According to DFT (LDA), cubic SrTiO3 has a unit cell dimension a of 3.862 angstrom, a density ρ of 5.291 g cm⁻³, an average nearest-neighbor distance ⟨d_NN⟩ of 2.091 angstrom and an average nearest-neighbor distance around Sr (CN = 12) of 2.731 angstrom. When it is measured, a = 3.903 Å (cubic perovskite, powder, XRD Rietveld refinement) and the density is 5.12 g/cm³ (perovskite, from unit-cell volume).
At the DFT-PBE level, carbon on the nitrogen site (next to 2 Si) in Hf3Si3N8 [R3] (1 in 16) shows a cell parameter along the c axis of 6.596 angstrom, an average distance from the dopant site to its 2 nearest neighbors of 1.920 angstrom and a per-atom volume change ΔV/V_0 of -0.103 %.